{"compound": "AgBiO4Ru", "space_group": "#53", "method": "r2SCAN+rVV10", "net moment [μB/atom]": 0.00}
{"compound": "As2Mn2O2Sr2Zn", "space_group": "#139", "method": "r²SCAN", "net moment [μB/atom]": 0.00}
{"compound": "ScBe2CN", "space_group": "P3m1", "method": "r²SCAN", "net moment [μB/atom]": 0.00}
{"compound": "Ge2La2Pt", "space_group": "#12", "method": "r²SCAN", "net moment [μB/atom]": 0.00}
{"compound": "InN3Ti3", "space_group": "#59", "method": "r²SCAN", "net moment [μB/atom]": 0.00}
{"compound": "InLaN5Sc3", "space_group": "#1", "method": "r²SCAN", "remark": "the magnetic order is undecided", "net moment [μB/atom]": 0.01}
{"compound": "In2N5NbZn2", "space_group": "#4", "method": "r²SCAN", "net moment [μB/atom]": 0.00}
{"compound": "LAH", "space_group": "#30", "method": "r2SCANh", "net moment [μB/atom]": 0.00}